Ni7Ge2Si (I4/mmm, No. 139), (100)-oriented surface, 3.6 Å thick film by r2SCAN+rVV10 → work function 4.78 eV
HfZrAuAg (P4mm, No. 99), (110)-oriented surface, 9.8 Å thick film by HSEsol → computed band gap 0.00 eV
BaRhCu2 (R3m), (11-20) surface, 8.6 Å film by DFT-LDA → work function 3.33 eV
Pt2ZnGe2 (P-3m1, No. 164), (0001)-oriented surface, 10.3 Å thick film by DFT (PBEsol) → computed band gap 0.00 eV
CaMgPt2Al2 (P-3m1, No. 164), (10-10)-oriented surface, 15.2 Å thick film by MS-B86bl (remark: doubtful) → density of states within about 0.2 eV of the Fermi level 0.445 states/eV per atom
Ag2PdSn (P-6m2), (11-20) surface, 6.0 Å film by r2SCAN+SOC → work function 4.35 eV
Y2AgGe2 (P4/mbm) by HSE06 hybrid DFT → density of states within about 0.4 eV of the Fermi level 0.347 states/eV per atom
TiVO4 (I41md, No. 109) by r2SCAN meta-GGA → volume 10.2 Å³ per atom